Q: What does r²SCAN+rVV10 give for single Fe atom on freestanding 1T-PtS2 monolayer with two S vacancies at nearest sites on opposite faces (remark: this method missed its lab check; the empty opening is metastable)?
A: The energy at the penetration transition state, referenced to the free atom is -3.70 eV, the energy change on moving one Fe atom from the bulk to the transition state for crossing the sheet is 1.18 eV and the energy relative to an adatom on the pristine sheet at the transition state for passing through is -1.31 eV.

Q: What does r²SCAN+rVV10 give for lone Ag atom on a substrate-free pristine 1T-HfSe2 single layer (remark: this method missed its lab check; may not be converged)?
A: The energy at the penetration transition state, referenced to the free atom is 1.03 eV and the energy change on moving one Ag atom from the bulk to the transition state for crossing the sheet is 4.20 eV.

Task: estimate the r²SCAN+rVV10 result for single Ga atom on freestanding 1T-HfS2 monolayer with two S vacancies at nearest sites on opposite faces (remark: this method missed its lab check; may not be converged).
Answer: energy at the penetration transition state, referenced to the free atom -2.13 eV, energy change on moving one Ga atom from the bulk to the transition state for crossing the sheet 0.90 eV and energy relative to an adatom on the pristine sheet at the transition state for passing through 0.08 eV

Task: estimate the RPBE on r²SCAN+rVV10 geometries result for lone chromium atom on a free-standing one-layer 1T-HfSe2 membrane with one missing Se atom in the top face (remark: the same calculation in r2SCAN+rVV10 missed its lab check; may not be converged).
Answer: energy at the penetration transition state, referenced to the free atom -0.46 eV and energy relative to an adatom on the pristine sheet at the transition state for passing through 1.43 eV

Task: estimate the rev-vdW-DF2 on r²SCAN+rVV10 geometries result for a single S atom on freestanding graphene with a pore formed by removing one C₆ ring and replacing the 6 edge atoms with O (remark: r2SCAN+rVV10 missed the one such barrier measured; partly strain, at r2SCAN+rVV10's lattice constant).
Answer: ETS for permeation (relative to the free atom) -0.01 eV

Q: What does rev-vdW-DF2 on r²SCAN+rVV10 geometries give for Cu single atom on freestanding graphene with a one-hexagon pore whose 6 edge atoms are singly passivated by F (remark: the same calculation in r2SCAN+rVV10 missed its lab check)?
A: The energy at the penetration transition state, referenced to the free atom is 0.64 eV and the energy relative to an adatom on the pristine sheet at the transition state for passing through is 1.02 eV.

Q: What does HSE06+rVV10 on r²SCAN+rVV10 geometries give for lone Re atom on a substrate-free pristine 1T-PtSe2 single layer (remark: the same calculation in r2SCAN+rVV10 missed its lab check; may not be converged; a second code binds it more weakly)?
A: The energy at the penetration transition state, referenced to the free atom is -2.81 eV.

Task: estimate the RPBE on r²SCAN+rVV10 geometries result for one Hf atom adsorbed on free-standing monolayer h-BN with a six-atom (one-ring) hole whose 6 rim atoms are each capped by one H (remark: the same calculation in r2SCAN+rVV10 missed its lab check).
Answer: energy at the penetration transition state, referenced to the free atom -0.21 eV and energy relative to an adatom on the pristine sheet at the transition state for passing through -0.09 eV

Q: What does RPBE on r²SCAN+rVV10 geometries give for single Ta atom on freestanding pristine monolayer GaS (remark: the same calculation in r2SCAN+rVV10 missed its lab check)?
A: The energy at the penetration transition state, referenced to the free atom is -1.95 eV.

Q: What does rev-vdW-DF2 on r²SCAN+rVV10 geometries give for one Pt atom on free-standing monolayer 1T-PtSe2 with one Pt vacancy (remark: the same calculation in r2SCAN+rVV10 missed its lab check)?
A: The energy at the penetration transition state, referenced to the free atom is -3.33 eV and the energy relative to an adatom on the pristine sheet at the transition state for passing through is 0.18 eV.

Task: estimate the HSE06+rVV10 on r²SCAN+rVV10 geometries result for lone chromium atom on a free-standing one-layer 1T-SnS2 membrane with one missing S atom in the top face (remark: the same calculation in r2SCAN+rVV10 missed its lab check).
Answer: energy at the penetration transition state, referenced to the free atom -1.36 eV and energy relative to an adatom on the pristine sheet at the transition state for passing through 1.44 eV

Q: What does RPBE-D3(0) on r²SCAN+rVV10 geometries give for one S atom on unsupported pristine monolayer WS2 in the 1H phase (remark: r2SCAN+rVV10 missed the one such barrier measured; bonds of the sheet break open; the guest pulls one of the sheet's atoms from its place; changing places with one of the sheet's atoms may be far easier; changing places with one of the sheet's atoms is probably far easier; partly strain, at r2SCAN+rVV10's lattice constant)?
A: The ETS for permeation (relative to the free atom) is 3.96 eV.

Q: What does rev-vdW-DF2 on r²SCAN+rVV10 geometries give for Si/V_C-graphene (one Si atom, single vacancy, free-standing sheet) (remark: r2SCAN+rVV10 missed the one such barrier measured; partly strain, at r2SCAN+rVV10's lattice constant)?
A: The ETS for permeation (relative to the free atom) is -7.50 eV.

Task: estimate the RPBE on r²SCAN+rVV10 geometries result for one aluminum atom on an unsupported 1H-MoTe2 monolayer with a pair of tellurium vacancies stacked directly above one another in the two faces (remark: the same calculation in r2SCAN+rVV10 missed its lab check; may not be converged).
Answer: energy at the penetration transition state, referenced to the free atom -1.77 eV and energy relative to an adatom on the pristine sheet at the transition state for passing through -0.84 eV

Task: estimate the HSE06+rVV10 on r²SCAN+rVV10 geometries result for Ti single atom on freestanding graphene with a one-hexagon pore whose 6 edge atoms are singly passivated by F (remark: the same calculation in r2SCAN+rVV10 missed its lab check).
Answer: energy at the penetration transition state, referenced to the free atom -0.98 eV and energy relative to an adatom on the pristine sheet at the transition state for passing through 0.36 eV

Task: estimate the RPBE on r²SCAN+rVV10 geometries result for one titanium atom on an unsupported, defect-free monolayer of 1H-WSe2 (remark: the same calculation in r2SCAN+rVV10 missed its lab check; the highest hop lies on one face, not in the crossing).
Answer: energy at the penetration transition state, referenced to the free atom -0.75 eV

Q: What does RPBE on r²SCAN+rVV10 geometries give for individual Sn atom on a free-standing 1H-MoSe2 membrane with a defect cut from its upper face by removing one Mo and three Se atoms bonded to it (remark: the same calculation in r2SCAN+rVV10 missed its lab check; the top is a crossing of two electronic states)?
A: The energy at the penetration transition state, referenced to the free atom is -1.99 eV and the energy relative to an adatom on the pristine sheet at the transition state for passing through is -1.41 eV.

Q: What does rev-vdW-DF2 on r²SCAN+rVV10 geometries give for Na adatom on free-standing 1H-WS2 monolayer with a WS_6 vacancy, one W removed with all six nearest S (remark: the same calculation in r2SCAN+rVV10 missed its lab check; may not be converged; the empty opening is metastable)?
A: The energy at the penetration transition state, referenced to the free atom is -2.62 eV and the energy relative to an adatom on the pristine sheet at the transition state for passing through is -1.86 eV.

Q: What does RPBE on r²SCAN+rVV10 geometries give for single In atom on freestanding 1T-HfSe2 monolayer with two Se vacancies at nearest sites on opposite faces (remark: the same calculation in r2SCAN+rVV10 missed its lab check; may not be converged; the empty opening is metastable)?
A: The energy at the penetration transition state, referenced to the free atom is -0.50 eV and the energy relative to an adatom on the pristine sheet at the transition state for passing through is 1.20 eV.

Task: estimate the HSE06-D3(BJ) on r²SCAN+rVV10 geometries result for C/1H-WS2 (one C atom, free-standing monolayer, one top-side V_S) (remark: r2SCAN+rVV10 missed the one such barrier measured; bonds of the sheet break open; partly strain, at r2SCAN+rVV10's lattice constant).
Answer: ETS for permeation (relative to the free atom) -1.88 eV

Q: What does r²SCAN+rVV10 give for one Al atom on free-standing monolayer 1T-PtS2 with two S vacancies, one in each face and as close as they can be (remark: this method missed its lab check; the empty opening is metastable)?
A: The energy at the penetration transition state, referenced to the free atom is -3.97 eV, the energy change on moving one Al atom from the bulk to the transition state for crossing the sheet is -0.24 eV and the energy relative to an adatom on the pristine sheet at the transition state for passing through is -2.13 eV.

Task: estimate the HSE06+rVV10 on r²SCAN+rVV10 geometries result for one Sn atom on suspended single-layer 1H-MoS2 with two adjacent S2 double vacancies, each an empty column (remark: the same calculation in r2SCAN+rVV10 missed its lab check).
Answer: energy at the penetration transition state, referenced to the free atom -2.15 eV and energy relative to an adatom on the pristine sheet at the transition state for passing through -0.99 eV

Q: What does r²SCAN+rVV10 on rev-vdW-DF2 geometries give for isolated Sc atom on defective free-standing ML 1H-TaS2 (one V_S, upper S sublayer) (remark: this method missed its lab check; noisy, as this method makes the sheet falsely magnetic)?
A: The energy at the penetration transition state, referenced to the free atom is -2.85 eV and the energy relative to an adatom on the pristine sheet at the transition state for passing through is 3.42 eV.

Task: estimate the rev-vdW-DF2 on r²SCAN+rVV10 geometries result for one Pt atom on free-standing monolayer graphene with a V2 defect singly H-terminated at all 4 rim sites (remark: the same calculation in r2SCAN+rVV10 missed its lab check; the highest hop lies on one face, not in the crossing).
Answer: energy at the penetration transition state, referenced to the free atom -1.55 eV and energy relative to an adatom on the pristine sheet at the transition state for passing through 0.31 eV